| crystal | system | functional | remark | net Si growth per cycle (200 °C) [atoms/nm²] | net Ti growth per cycle (200 °C) [atoms/nm²] |
|---|---|---|---|---|---|
| thermal atomic layer deposition of TiSi$_2$ from TiBr$_4$ and then SiH$_2$I$_2$ on the silicon-terminated C54-TiSi$_2$(111) surface | doses: 10 Pa for 2 s then 100 Pa for 10 s, with 5 s purges | a mean-field microkinetic model on r2SCAN+rVV10//rev-vdW-DF2 (worse than guessing on published processes) | this model missed its lab check; saturation is unsure, as dense layers rebuild the surface; no growth of TiSi2; that may be false, as this functional puts deposition too far uphill; not yet steady | 0.00 | 0.00 |